trigonal TaCr₂S₆ (P3̄1m) by rev-vdW-DF2 (remark: doubtful: the cell and its end members may not have kept one structure) → ΔE_mix vs. P3̄m1 TaS₂ and P3̄m1 CrS₂ -48.44 meV/atom